- GaInLi2Te4 [I-42m, No. 121]: HSEsol calculated minimum direct band gap 1.60 eV, mass density 4.87 g/cc, E_compound − E_competing phases 14 meV atom⁻¹
- LaYO6C2 [Cm, No. 8]: HSE06 hybrid DFT calculated minimum direct band gap 4.69 eV, mass density 4.52 g/cc
- ScNaTeSe [P3m1, No. 156]: r2SCAN meta-GGA calculated minimum direct band gap 1.62 eV
- SmI2Br [C2/m, No. 12]: HSE06 hybrid DFT (remark: 4f levels left out) calculated minimum direct band gap 3.64 eV
- sodium tetrathiotantalate [P-43m, No. 215]: HSE06 hybrid DFT calculated minimum direct band gap 4.40 eV
- AuLiSe [Cmcm, No. 63]: HSE06 hybrid DFT calculated minimum direct band gap 2.75 eV
- Au2CaF12 [P-4m2, No. 115]: HSE06 hybrid DFT calculated minimum direct band gap 3.79 eV
- HfTlCsO3 [Cmcm, No. 63]: HSE06 hybrid DFT calculated minimum direct band gap 4.12 eV, mass density 6.92 g/cc, E_compound − E_competing phases 12 meV atom⁻¹
- monoclinic arsenic(III) selenide [P21/c, No. 14]: r2SCAN+rVV10 calculated minimum direct band gap 1.75 eV [lab value: As2Se3 (phase not stated): smallest direct gap 2.2 eV (single crystal, optical absorption and photoconduction)]
- LaCsF4 [P4/mmm, No. 123]: HSE06 hybrid DFT calculated minimum direct band gap 8.22 eV
- CuLaBaS3 [Cmcm, No. 63]: HSE06 hybrid DFT calculated minimum direct band gap 2.49 eV
- Ca3Na2Cl8 [Pmmm, No. 47]: r2SCAN+rVV10 calculated minimum direct band gap 3.18 eV